α-Al2O3 (R-3c), Sr on Al's site by HSE06 hybrid DFT (remark: a lower state may be missing; a charge may not be stable; not checked against measurements) => zero-phonon line (ZPL) for electron capture at q = 0 6.84 eV, lattice reorganization energy λ (e⁻ capture, initial q = 0) 1.67 eV, average phonon energy ⟨ħω⟩ for electron trapping at a defect of charge 0 90 meV, Huang–Rhys factor (lower bound) for electron capture in the 0 charge state 18.5, classical barrier for nonradiative electron capture in the 0 charge state 4.00 eV, peak emission energy E<sub>em</sub> for electron capture at charge 0 (if radiative) 5.17 eV
wurtzite ZnO (P63mc), interstitial Fe by HSE06 hybrid DFT (remark: a lower state may be missing; this method missed its lab check on levels) => zero-phonon line (ZPL) for electron capture at q = +3 1.68 eV, lattice reorganization energy λ (e⁻ capture, initial q = +3) 1.48 eV
hexagonal La2O3 (P-3m1), Gd on La's site by HSE06 hybrid DFT (remark: the carriers may be the host's own) => ZPL for capture of a valence-band hole (initial charge state -1) 4.97 eV, lattice reorganization energy λ (h⁺ capture, initial q = -1) 0.88 eV, avg. phonon energy (h⁺ capture at q = -1) 52 meV, lower limit on the Huang–Rhys factor for hole capture by a center of charge -1 17.1, classical barrier height E<sub>b</sub> for nonradiative h⁺ capture at q = -1 4.74 eV, luminescence band maximum for radiative capture of a hole by the defect with charge -1 4.09 eV
ordered Hf<sub>0.5</sub>Zr<sub>0.5</sub>O<sub>2</sub> (Cmmm, #65), La on the Hf site by r²SCAN with HSE06 band edges + a polaron self-interaction correction (remark: this method missed its lab check on levels) => zero-phonon line (ZPL) for electron capture at q = 0 4.67 eV, lattice reorganization energy λ (e⁻ capture, initial q = 0) 1.23 eV, average phonon energy ⟨ħω⟩ for electron trapping at a defect of charge 0 50 meV, Huang–Rhys factor (lower bound) for electron capture in the 0 charge state 24.6, classical barrier for nonradiative electron capture in the 0 charge state 2.41 eV, luminescence band width at 300 K for capture of an electron by the defect with charge 0 0.68 eV
GaAl7N8 (Cm), B on N's site, an ordered alloy, on the 4b site with 3 Al + 1 Ga neighbours at a mean 1.90 Å by r²SCAN with HSE06 band edges => ZPL for capture of a valence-band hole (initial charge state -1) 2.85 eV, lattice reorganization energy λ (h⁺ capture, initial q = -1) 0.68 eV, avg. phonon energy (h⁺ capture at q = -1) 72 meV, lower limit on the Huang–Rhys factor for hole capture by a center of charge -1 9.5, classical barrier height E<sub>b</sub> for nonradiative h⁺ capture at q = -1 1.73 eV, emission linewidth at 300 K for hole capture by the -1 charge state 0.55 eV
h-BN (P6<sub>3</sub>/mmc, #194), Nb on the B site by HSE06 hybrid DFT => ZPL for capture of a valence-band hole (initial charge state 0) 2.80 eV, lattice reorganization energy λ (h⁺ capture, initial q = 0) 0.43 eV, avg. phonon energy (h⁺ capture at q = 0) 123 meV, lower limit on the Huang–Rhys factor for hole capture by a center of charge 0 3.5, classical barrier height E<sub>b</sub> for nonradiative h⁺ capture at q = 0 3.30 eV, luminescence band maximum for radiative capture of a hole by the defect with charge 0 2.37 eV
CuAu-ordered Ga<sub>0.5</sub>Al<sub>0.5</sub>As, C in an interstitial position, alloy with ordered site occupancies by r²SCAN with HSE06 band edges (remark: a lower state may be missing; a charge may not be stable) => ZPL for capture of a valence-band hole (initial charge state -1) 1.35 eV, lattice reorganization energy λ (h⁺ capture, initial q = -1) 0.86 eV
rutile TiO<sub>2</sub>, vanadium on the Ti site by r²SCAN with HSE06 band edges (remark: this method missed its lab check on levels) => ZPL for capture of a valence-band hole (initial charge state 0) 1.92 eV, lattice reorganization energy λ (h⁺ capture, initial q = 0) 0.88 eV, avg. phonon energy (h⁺ capture at q = 0) 72 meV, lower limit on the Huang–Rhys factor for hole capture by a center of charge 0 12.1, classical barrier height E<sub>b</sub> for nonradiative h⁺ capture at q = 0 0.31 eV, emission linewidth at 300 K for hole capture by the 0 charge state 0.63 eV
ZrO2 (Pca21), interstitial Cu by r²SCAN with HSE06 band edges (remark: a lower state may be missing; the carriers may be the host's own) => zero-phonon line (ZPL) for electron capture at q = +2 3.48 eV, lattice reorganization energy λ (e⁻ capture, initial q = +2) 1.12 eV, average phonon energy ⟨ħω⟩ for electron trapping at a defect of charge +2 64 meV, Huang–Rhys factor (lower bound) for electron capture in the +2 charge state 17.5, classical barrier for nonradiative electron capture in the +2 charge state 1.24 eV, luminescence band width at 300 K for capture of an electron by the defect with charge +2 0.69 eV
2H-AlN, Mn in an interstitial position by HSE06 hybrid DFT (remark: a lower state may be missing; this method missed its lab check on levels) => ZPL for capture of a valence-band hole (initial charge state -1) 5.20 eV, lattice reorganization energy λ (h⁺ capture, initial q = -1) 0.76 eV, avg. phonon energy (h⁺ capture at q = -1) 74 meV, lower limit on the Huang–Rhys factor for hole capture by a center of charge -1 10.2, classical barrier height E<sub>b</sub> for nonradiative h⁺ capture at q = -1 6.51 eV, luminescence band maximum for radiative capture of a hole by the defect with charge -1 4.44 eV
ordered Sc<sub>0.125</sub>Al<sub>0.875</sub>N (Cm, #8), C on the Sc site, alloy with ordered site occupancies by DD-RSH-CAM (remark: a charge may not be stable; this method missed its lab check on levels) => ZPL for capture of a valence-band hole (initial charge state 0) 4.75 eV, lattice reorganization energy λ (h⁺ capture, initial q = 0) 1.27 eV, avg. phonon energy (h⁺ capture at q = 0) 75 meV, lower limit on the Huang–Rhys factor for hole capture by a center of charge 0 16.9, classical barrier height E<sub>b</sub> for nonradiative h⁺ capture at q = 0 2.37 eV, luminescence band maximum for radiative capture of a hole by the defect with charge 0 3.47 eV
ZnTe (F-43m, #216), Ru in an interstitial position by HSE06 hybrid DFT (remark: a lower state may be missing; this method missed its lab check on levels) => zero-phonon line (ZPL) for electron capture at q = +1 1.53 eV, lattice reorganization energy λ (e⁻ capture, initial q = +1) 0.34 eV, average phonon energy ⟨ħω⟩ for electron trapping at a defect of charge +1 15 meV, Huang–Rhys factor (lower bound) for electron capture in the +1 charge state 22.8, classical barrier for nonradiative electron capture in the +1 charge state 1.05 eV, peak emission energy E<sub>em</sub> for electron capture at charge +1 (if radiative) 1.19 eV
ferroelectric LiNbO3 (R3c), Cu on Li's site by DD-RSH-CAM (remark: a charge may not be stable; this method missed its lab check on levels) => zero-phonon line (ZPL) for electron capture at q = +2 4.52 eV, lattice reorganization energy λ (e⁻ capture, initial q = +2) 1.36 eV, average phonon energy ⟨ħω⟩ for electron trapping at a defect of charge +2 73 meV, Huang–Rhys factor (lower bound) for electron capture in the +2 charge state 18.6, classical barrier for nonradiative electron capture in the +2 charge state 1.84 eV, peak emission energy E<sub>em</sub> for electron capture at charge +2 (if radiative) 3.16 eV
ordered In<sub>0.125</sub>Al<sub>0.875</sub>N (Cm, #8), W on the Al site, ordered-alloy cell, site 4b, N coordination number 4, mean interatomic distance to these N atoms 1.90 Å by DD-RSH-CAM => zero-phonon line (ZPL) for electron capture at q = +2 2.63 eV, lattice reorganization energy λ (e⁻ capture, initial q = +2) 0.76 eV, average phonon energy ⟨ħω⟩ for electron trapping at a defect of charge +2 93 meV, Huang–Rhys factor (lower bound) for electron capture in the +2 charge state 8.2, classical barrier for nonradiative electron capture in the +2 charge state 1.14 eV, peak emission energy E<sub>em</sub> for electron capture at charge +2 (if radiative) 1.87 eV
diamond-cubic Ge (Fd-3m, #227), H on a lattice site by HSE06 hybrid DFT (remark: an unsure finite-size correction; may be too deep; a charge may not be stable; this method missed its lab check on levels) => ZPL for capture of a valence-band hole (initial charge state -2) 0.38 eV, lattice reorganization energy λ (h⁺ capture, initial q = -2) 0.10 eV, avg. phonon energy (h⁺ capture at q = -2) 27 meV, lower limit on the Huang–Rhys factor for hole capture by a center of charge -2 3.6, classical barrier height E<sub>b</sub> for nonradiative h⁺ capture at q = -2 0.21 eV, luminescence band maximum for radiative capture of a hole by the defect with charge -2 0.29 eV
Si-I, Pd on a lattice site by HSE06 hybrid DFT => ZPL for capture of a valence-band hole (initial charge state -1) 0.89 eV
Al<sub>7</sub>BN<sub>8</sub> (Cm, #8), Sn on the Al site, ordered-alloy cell, site 4b, N coordination number 4, mean interatomic distance to these N atoms 1.90 Å by HSE06 hybrid DFT (remark: a charge may not be stable; this method missed its lab check on levels) => ZPL for capture of a valence-band hole (initial charge state 0) 3.82 eV, lattice reorganization energy λ (h⁺ capture, initial q = 0) 1.26 eV, avg. phonon energy (h⁺ capture at q = 0) 76 meV, lower limit on the Huang–Rhys factor for hole capture by a center of charge 0 16.7, classical barrier height E<sub>b</sub> for nonradiative h⁺ capture at q = 0 1.29 eV, luminescence band maximum for radiative capture of a hole by the defect with charge 0 2.56 eV
Pb<sub>2</sub>ZrTiO<sub>6</sub> (R3m, #160), Mo on the Zr site by r²SCAN with HSE06 band edges (remark: a charge may not be stable) => ZPL for capture of a valence-band hole (initial charge state +1) 2.43 eV, lattice reorganization energy λ (h⁺ capture, initial q = +1) 1.02 eV, avg. phonon energy (h⁺ capture at q = +1) 65 meV, classical barrier height E<sub>b</sub> for nonradiative h⁺ capture at q = +1 0.49 eV, emission linewidth at 300 K for hole capture by the +1 charge state 0.66 eV
zinc-blende GaP (F-43m, #216), Ta on the Ga site by HSE06 hybrid DFT => zero-phonon line (ZPL) for electron capture at q = +1 1.45 eV, lattice reorganization energy λ (e⁻ capture, initial q = +1) 0.14 eV, average phonon energy ⟨ħω⟩ for electron trapping at a defect of charge +1 32 meV, Huang–Rhys factor (lower bound) for electron capture in the +1 charge state 4.3, classical barrier for nonradiative electron capture in the +1 charge state 3.18 eV, peak emission energy E<sub>em</sub> for electron capture at charge +1 (if radiative) 1.32 eV
beta-Si3N4 (P63/m), Sb on Si's site by r²SCAN with HSE06 band edges (remark: this method missed its lab check on levels) => ZPL for capture of a valence-band hole (initial charge state 0) 3.36 eV, lattice reorganization energy λ (h⁺ capture, initial q = 0) 1.17 eV, avg. phonon energy (h⁺ capture at q = 0) 83 meV, lower limit on the Huang–Rhys factor for hole capture by a center of charge 0 14.1, classical barrier height E<sub>b</sub> for nonradiative h⁺ capture at q = 0 1.01 eV, emission linewidth at 300 K for hole capture by the 0 charge state 0.77 eV
ζ-Nb<sub>2</sub>O<sub>5</sub>, H in an interstitial position by DD-RSH-CAM (remark: a lower state may be missing; not checked against measurements) => ZPL for capture of a valence-band hole (initial charge state 0) 4.12 eV, lattice reorganization energy λ (h⁺ capture, initial q = 0) 0.89 eV, avg. phonon energy (h⁺ capture at q = 0) 94 meV, lower limit on the Huang–Rhys factor for hole capture by a center of charge 0 9.5, classical barrier height E<sub>b</sub> for nonradiative h⁺ capture at q = 0 2.93 eV, luminescence band maximum for radiative capture of a hole by the defect with charge 0 3.23 eV
2H-WS<sub>2</sub> (P6<sub>3</sub>/mmc, #194), Ti on the W site by DD-RSH-CAM (remark: this method missed its lab check on levels) => ZPL for capture of a valence-band hole (initial charge state -2) 0.84 eV, lattice reorganization energy λ (h⁺ capture, initial q = -2) 0.02 eV, luminescence band maximum for radiative capture of a hole by the defect with charge -2 0.82 eV, emission linewidth at 300 K for hole capture by the -2 charge state 0.08 eV
monoclinic HfO<sub>2</sub> (P2<sub>1</sub>/c, #14), Rh on the Hf site by HSE06 hybrid DFT => zero-phonon line (ZPL) for electron capture at q = 0 3.90 eV, lattice reorganization energy λ (e⁻ capture, initial q = 0) 0.87 eV, average phonon energy ⟨ħω⟩ for electron trapping at a defect of charge 0 68 meV, Huang–Rhys factor (lower bound) for electron capture in the 0 charge state 12.8, classical barrier for nonradiative electron capture in the 0 charge state 2.65 eV, peak emission energy E<sub>em</sub> for electron capture at charge 0 (if radiative) 3.03 eV
zinc-blende CdS (F-43m), W on Cd's site by HSE06 hybrid DFT => ZPL for capture of a valence-band hole (initial charge state +1) 1.79 eV, lattice reorganization energy λ (h⁺ capture, initial q = +1) 0.50 eV, avg. phonon energy (h⁺ capture at q = +1) 35 meV, lower limit on the Huang–Rhys factor for hole capture by a center of charge +1 14.5, classical barrier height E<sub>b</sub> for nonradiative h⁺ capture at q = +1 0.83 eV, luminescence band maximum for radiative capture of a hole by the defect with charge +1 1.29 eV